First-principles data

## trigonal Ga$_{3}$BAs$_{4}$ in No. 156
DFT (LDA) results
DOS near E$_{F}$ (about ±0.2 eV): 0.022 states/eV per atom

## 1T-HfS2 in P-3m1
r²SCAN+D3(BJ) results
V/N: 22.2 Å³ per atom

## Ag2CaGe in Fm-3m
PET-OMAD-S (machine-learned potential) results
frequency of the lowest Γ-point optical mode (negative values denote imaginary frequencies): 70.34 1/cm

## tetragonal La$_{5}$As$_{4}$Sb in No. 139
DFT-HSE06 results
remark: doubtful: it includes the strain energy of another functional's geometry
formation energy: -1.75 eV per atom

## Y2Co5P2 in P4/mmm, -1.5% biaxial strain in the (001) plane
SevenNet-0 (machine-learned potential) results
V/N: 14.0 Å³ per atom

## Nb5Se4 in I4/m
BEEF-vdW results
remark: doubtful: it includes the strain energy of another functional's geometry
formation energy: -0.65 eV per atom

## triclinic C$_{6}$H$_{6}$AlIO$_{2}$ in No. 2, under 0.5 GPa pressure
SevenNet-0+D3(BJ) (machine-learned potential) results
V/N: 11.1 Å³ per atom

## tetragonal Ta$_{5}$Hf$_{2}$ in No. 139, in the Ta$_{5}$Nb$_{2}$ lattice
DFT-r2SCAN results
DOS near E$_{F}$ (about ±0.2 eV): 1.331 states/eV per atom

## trigonal NaCrSe$_{2}$ in No. 164
r²SCAN+SOC results
largest local magnetic moment (spin contribution): 3.132 μB
maximum on-site orbital magnetic moment (absolute value): 0.003 μB
lab value: NaCrSe2 (R-3m): ordered moment = 2.3 μB (for Cr, neutron diffraction)

## ReRuFeAl in F-43m, on the lattice of MnRuFeAl
MACE-MPA-0 (machine-learned potential) results
second-order elastic constant C$_{11}$: 306.1 GPa
second-order elastic constant C$_{12}$: 312.6 GPa
second-order elastic constant C$_{44}$: 127.4 GPa

## orthorhombic Rb$_{2}$CuAgHfTe$_{4}$ in No. 21, under 1 GPa pressure
DFT-PBEsol results
computed lowest direct band-gap energy E$_{dir}$: 1.525 eV

## rhombohedral Na$_{2}$MnTeO$_{6}$ in No. 146, FM state
TM results
net magnetic moment μ: 0.30 Bohr magnetons per atom

## InGa2Sc3N6 in Amm2, +2% biaxial strain in the (001) plane
DFT-r2SCAN results
conduction-band effective mass: 0.12 m0

## rhombohedral Cd$_{3}$Pb$_{2}$Se$_{4}$Te in No. 160
BEEF-vdW results
remark: doubtful: the gap is so narrow that the bands may be inverted
conduction-band effective mass: 0.20 m0

## orthorhombic Rb$_{2}$TlBr$_{3}$ in No. 71
DFT-r2SCAN results
remark: doubtful
hole effective mass m$_{h}$* harmonically averaged over directions: 1.139 m0

## tetragonal Nb$_{5}$Te$_{4}$ in No. 87, +2.25% [001]/[100] shear strain
DFT-r2SCAN results
DOS near E$_{F}$ (about ±0.2 eV): 0.573 states/eV per atom
E$_{strained}$ − E$_{unstrained}$: 2.202 meV/atom
shear stress component: 1.411 GPa

## trigonal GaB$_{2}$NAs$_{2}$ in No. 156
DFT-HSE06 results
K$_{0}$: 150 GPa

## triclinic C$_{4}$H$_{9}$NO$_{2}$Se in No. 2, -0.5% [010] uniaxial strain
HSE06+D3(BJ) results
computed E$_{gap}$: 5.10 eV

## W2Ru5Co in Amm2
DFT-HSE06 results
θ$_{D}$^el: 508.8 K

## 4H-Ge in P63/mmc, +3% shear strain between [0001] and [11-20]
Tersoff (force field) results
E$_{strained}$ − E$_{unstrained}$: 3.394 meV/atom
shear stress component: 1.595 GPa

## monoclinic K$_{2}$Li$_{2}$HfS$_{4}$ in No. 12, +3.38% [010]/[001] shear strain
PET-OMat-S+D3(BJ) (machine-learned potential) results
E$_{strained}$ − E$_{unstrained}$: 1.233 meV/atom
shear stress component: 0.567 GPa

## double perovskite Sr$_{2}$AlNbO$_{6}$, +1.2% [111] uniaxial strain
DFT-HSE06 results
V/N: 11.8 Å³ per atom

## CdSeO4 in Pmn21, on the lattice of CdSO4
PBE0@PBE results
computed E$_{gap}$: 4.90 eV

## orthorhombic Ag$_{2}$HgSiS$_{2}$Se$_{2}$ in No. 42
TASK results
hole effective mass m$_{h}$* harmonically averaged over directions: 0.723 m0